[r2SCAN] TeZr3, (110) slab, thickness ≈ 10 Å, S substituted for the outermost Te: work function Φ = 3.55 eV
[r2SCAN+SOC] HfMgZn(100) surface (P4/nmm), 4.8 Å slab: work function Φ = 3.49 eV
[PBEsol] CoRh(110) surface (P4mm), 5.5 Å slab: work function Φ = 5.01 eV
[PBEsol] Ag6CaY2(10-10) surface (P6/mmm), 21.0 Å slab: work function Φ = 3.85 eV
[r2SCAN+D3(BJ)+SOC] BaPtGa3 (I4mm), (100) surface, 11.2 Å film: work function Φ = 3.51 eV
[rVV10] AgPd4(001) surface (Immm), 20.8 Å slab: work function Φ = 5.27 eV
[HSE06] SrMg4Ag2 (P42/mnm), (001) surface, 6.8 Å film (remark: doubtful): work function Φ = 3.30 eV
[PBEsol] FeOPdTe(101) surface (P4/nmm), 10.5 Å slab (remark: doubtful: the cells may differ in a second way, such as a distortion that only some of them made, so their differences needn't come from the stated change): work function Φ = 4.68 eV
[rMS-RPBEl] PuOF (plutonium(III) oxyfluoride) (P4/nmm), (100) facet, 9.8 Å slab (remark: doubtful): work function Φ = 2.01 eV
[PBEsol] Ta2TiW4(001) surface (C2/m), 21.3 Å slab: work function Φ = 4.16 eV
[r2SCAN] TlFeS2 (C2/m), (100) surface, 5.0 Å film: work function Φ = 4.31 eV
[r2SCAN] Cs2ZnSi (Cmcm), (010) surface, 11.6 Å film: work function Φ = 1.94 eV
[PBEsol] PdZn5(010) surface (Amm2), 4.2 Å slab: work function Φ = 4.24 eV
[HSE12] Sc3SiTe2(010) surface (C2/m), 6.0 Å slab: work function Φ = 3.71 eV
[BLYP] AgAsGa2Se2(100) surface (I-4m2), 10.0 Å slab: work function Φ = 4.25 eV
[PBEsol] ScNiAl (P-62m), (10-10) surface, 17.7 Å film: work function Φ = 3.61 eV
[r2SCAN+SOC] CuP2Pd7(100) surface (I4/mmm), 3.9 Å slab: work function Φ = 4.67 eV
[rev-vdW-DF2] Hf3Se6SnTe2 (Cm), two-dimensional crystal, 2-layer-thick film (remark: doubtful): work function Φ = 5.58 eV
[r2SCAN] NiPRh(100) surface (P4/nmm), 6.9 Å slab: work function Φ = 4.87 eV
[TASK] Fe2Pd3Au (P4/mmm), (110) surface, 7.7 Å film: work function Φ = 4.31 eV
[HSE06] IrRhSiZn(110) surface (F-43m), 4.2 Å slab: work function Φ = 4.85 eV
[vdW-DF2] Ba4Ca5Sr4(100) surface (I4/m), 7.4 Å slab: work function Φ = 2.69 eV
[WC] CaGaGeRh2(100) surface (I4mm), 10.4 Å slab: work function Φ = 4.11 eV
[r2SCAN] Ni2PtZr2(100) surface (P4/mbm), 10.3 Å slab: work function Φ = 3.69 eV